Calculated properties

1. 4H-SiC (P63mc), F on C's site, 4H polytype, charge 0, spin 1/2, on the quasi-cubic site of C, about Cs symmetry: hybrid DFT (HSE06) total net spin on carbon atoms 0.27 electrons, total net spin on fluorine atoms 0.02 electrons, total net spin on silicon atoms 0.71 electrons